Crystal & Symmetry & Theory & Result \\
\hline
TlLaTiO$_{4}$ (thallium lanthanum titanium oxide) & P4/nmm & r2SCAN+rVV10 & exfoliation energy 28.1 meV/Å² \\
BiSb$_{7}$Te$_{12}$ & C2/m & r2SCAN+rVV10 & exfoliation energy 19.9 meV/Å²; depth of a free layer's highest filled level below the vacuum's 5.15 eV; net moment of a free layer 0 μB per nm²; computed excess of a free layer's band gap over the crystal's 0.62 eV; step in the vacuum level across a free layer 0.00 eV \\
AsSeS5 & P1 & r2SCAN+rVV10 & exfoliation energy 12.2 meV/Å² \\
La$_{2}$Te$_{5}$ (lanthanum telluride) & Cmcm & r2SCAN+D4 & exfoliation energy 17.8 meV/Å²; exfoliation energy without the dispersion term 5.33 meV/Å² \\
magnesium indium telluride & R$\bar{3}$m & r2SCAN+rVV10 & exfoliation energy 18.6 meV/Å²; exfoliation energy without the dispersion term 3.85 meV/Å² \\
rucklidgeite (PbBi$_{2}$Te$_{4}$) & - & r2SCAN+rVV10 & exfoliation energy 18.7 meV/Å²; exfoliation energy without the dispersion term 4.05 meV/Å² \\
InSb3Te6 & R-3m & r2SCAN+rVV10 & exfoliation energy 20.2 meV/Å² \\
Nb$_{3}$Te$_{4}$S$_{2}$ & C2/m & r2SCAN+rVV10 & exfoliation energy 23.9 meV/Å² \\